{"compound": "Cl6 Cu1 Sn1 Tl1", "space_group": "P-31c, trigonal", "method": "r2SCAN+rVV10", "calculated E_gap [eV]": 0.7}
{"compound": "InGaThBr6", "space_group": "P-31c", "method": "r2SCAN+rVV10", "calculated E_gap [eV]": 2.9}
{"compound": "Mg3 Mn2 O14 Si4", "space_group": "C2/c, monoclinic", "method": "DFT-HSE06", "calculated E_gap [eV]": 3.9}
{"compound": "Ag3Au4Al", "space_group": "P4/mmm", "method": "DFT-r2SCAN", "calculated E_gap [eV]": 0.0}
{"compound": "Ba1 Ni1 O5 Tm2", "space_group": "Pnma, orthorhombic", "method": "DFT-HSE06", "remark": "4f levels left out", "calculated E_gap [eV]": 3.4}
{"compound": "Br2 Cs2 I4 Te1", "space_group": "I4/mmm, tetragonal", "method": "DFT-HSE06", "calculated E_gap [eV]": 1.9}
{"compound": "Ir1 La1 O5", "space_group": "P-1, triclinic", "method": "DFT-r2SCAN", "calculated E_gap [eV]": 0.0}
{"compound": "NbIr5", "space_group": "Cmmm", "method": "DFT-r2SCAN", "calculated E_gap [eV]": 0.0}